Computed values

With r2SCAN+rVV10, we obtain for C22H24O16Pr2 in P-1 a C$_{11}$ of 46.7 GPa, a C$_{12}$ of 6.6 GPa, a C$_{13}$ of 12.5 GPa, a C$_{22}$ of 32.5 GPa, a C$_{23}$ of 17.1 GPa and a C$_{33}$ of 75.5 GPa.
With DFT-r2SCAN, we obtain for double perovskite La$_2$ZnTiO$_6$ a C$_{44}$ of 93.8 GPa, a C$_{55}$ of 86.9 GPa, a C$_{66}$ of 62.0 GPa, a C$_{15}$ of -2.6 GPa, a C$_{25}$ of 2.5 GPa and a C$_{35}$ of -0.7 GPa.
Calculations on ScGaTe$_3$ in Pnma with r2SCAN+rVV10 yield a C$_{44}$ of 11.7 GPa, a C$_{55}$ of 17.9 GPa and a C$_{66}$ of 18.6 GPa.
With r2SCAN+rVV10, we obtain for BaAg2SnSe2S2 in C2 a C$_{11}$ of 52.7 GPa, a C$_{12}$ of 34.2 GPa, a C$_{13}$ of 21.5 GPa, a C$_{22}$ of 92.2 GPa, a C$_{23}$ of 35.0 GPa and a C$_{33}$ of 51.4 GPa.
Calculations on C10H11ClO2 in P-1 with r2SCAN+rVV10 yield a C$_{45}$ of 0.9 GPa, a C$_{46}$ of -1.2 GPa and a C$_{56}$ of 0.1 GPa.
Calculations on TbPdSb in P63/mmc with DFT-r2SCAN yield a C$_{11}$ of 173 GPa, a C$_{12}$ of 120 GPa, a C$_{13}$ of 57.3 GPa, a C$_{33}$ of 105 GPa and a C$_{44}$ of 34.2 GPa.
Calculations on alpha-PdSn$_2$ with DFT-r2SCAN yield a C$_{11}$ of 151 GPa, a C$_{12}$ of 73.9 GPa, a C$_{13}$ of 59.7 GPa, a C$_{33}$ of 143 GPa, a C$_{44}$ of 21.4 GPa and a C$_{66}$ of 32.7 GPa.
With r2SCAN+rVV10, we obtain for C$_{14}$H$_9$BrOS in P2$_1$ a C$_{44}$ of 12.5 GPa, a C$_{55}$ of 5.1 GPa, a C$_{66}$ of 8.2 GPa, a C$_{15}$ of -2.0 GPa, a C$_{25}$ of -1.0 GPa and a C$_{35}$ of 3.1 GPa.
With DFT-r2SCAN, we obtain for WNi$_2$ in Immm a C$_{44}$ of 176 GPa, a C$_{55}$ of 61.7 GPa and a C$_{66}$ of 159 GPa.
Calculations on TaFe$_2$B$_4$ in Immm with DFT-r2SCAN yield a C$_{11}$ of 572 GPa, a C$_{12}$ of 138 GPa, a C$_{13}$ of 98.2 GPa, a C$_{22}$ of 448 GPa, a C$_{23}$ of 132 GPa and a C$_{33}$ of 520 GPa.
With r2SCAN+rVV10, we obtain for SrHgGeSe4 in Ama2 a C$_{11}$ of 57.0 GPa, a C$_{12}$ of 18.1 GPa, a C$_{13}$ of 25.3 GPa, a C$_{22}$ of 57.1 GPa, a C$_{23}$ of 24.6 GPa and a C$_{33}$ of 83.5 GPa.
Calculations on HfPdAs in P-62m with DFT-r2SCAN yield a C$_{11}$ of 216 GPa, a C$_{12}$ of 130 GPa, a C$_{13}$ of 129 GPa, a C$_{33}$ of 215 GPa and a C$_{44}$ of 67.9 GPa.